LiScSn2O6 (R3); MGGAC; mean electron effective mass: 0.42 electron masses
InAl2P2Sb (Imm2); SCAN+rVV10; mean electron effective mass: 0.33 electron masses
Cd5HgTe6 (P31m); HLE17; mean electron effective mass: 0.10 electron masses
SrCaS2O8 (P-3m1); DFT-PBEsol; mean electron effective mass: 0.69 electron masses
RbK4AuSb2 (R-3m); DFT-PBEsol; mean electron effective mass: 0.20 electron masses
TaNS (C2/m); DFT-r2SCAN; mean electron effective mass: 1.27 electron masses
Rb2InLaS4 (P2/m); DFT-PBEsol; mean electron effective mass: 0.24 electron masses
AgMg2GaTe4 (I-42m); DFT-r2SCAN; mean electron effective mass: 0.17 electron masses
NaSeO4 (P-1); DFT (LDA); mean electron effective mass: 0.93 electron masses
Ba3MgO4 (R-3c); r2SCAN+D4; mean electron effective mass: 0.55 electron masses
La2Ba2S3OCl2 (Pm); DFT-HSE06; mean electron effective mass: 0.58 electron masses
CsCoO2 (P4/nmm); HISS (remark: not the ground state); mean electron effective mass: 1.27 electron masses
BiRhBr6 (C2); DFT (LDA); mean electron effective mass: 0.94 electron masses
AgAu2TeSe3Br (Cm); SCAN (remark: doubtful); mean electron effective mass: 0.25 electron masses
Tl3VSeS3 (R3m); DFT-HSE06 (remark: doubtful); mean electron effective mass: 1.26 electron masses
Li2Be2PSb (P4mm); PBEsol+D3 (remark: doubtful); mean electron effective mass: 0.31 electron masses
AuCrSe2 (R3m); DFT-r2SCAN (remark: doubtful: the gap is so narrow that the bands may be inverted); mean electron effective mass: 0.31 electron masses
AgAlTe2 (P-4m2); MN15-L; mean electron effective mass: 0.16 electron masses
LiSrRhF6 (P312); HISS (remark: doubtful); mean electron effective mass: 6.05 electron masses
CdZn3STe3 (R3m); DFT-HSE06; mean electron effective mass: 0.13 electron masses
KSiO2H (Cmcm); DFT-PBEsol; mean electron effective mass: 0.93 electron masses
Al4NPSbAs (I-4); MN15-L; mean electron effective mass: 0.29 electron masses
Na2YBiO4 (P2/m); rev-vdW-DF2; mean electron effective mass: 0.46 electron masses
Co2P2SeS (P21); r2SCAN+rVV10 (remark: doubtful); mean electron effective mass: 3.56 electron masses
Pb2SnS2Se (P3m1); HSEsol (remark: doubtful: the gap is so narrow that the bands may be inverted); mean electron effective mass: 0.13 electron masses
Li2ReCl6 (R-3); r2SCAN+rVV10 (remark: doubtful); mean electron effective mass: 2.49 electron masses
Sr2HfS4 (I4/mmm); r2SCAN+rVV10; mean electron effective mass: 0.26 electron masses
La4Se3S3 (Pmc21); DFT-PBEsol; mean electron effective mass: 0.43 electron masses
Mg2Cd3HgS6 (P3m1); DFT-PBEsol; mean electron effective mass: 0.13 electron masses
Al4Te2SeS (R3m); N12; mean electron effective mass: 0.49 electron masses
InGa5ScP7 (R3m); SG4; mean electron effective mass: 1.14 electron masses
K2Li2SSe (P4mm); DFT-PBEsol; mean electron effective mass: 0.30 electron masses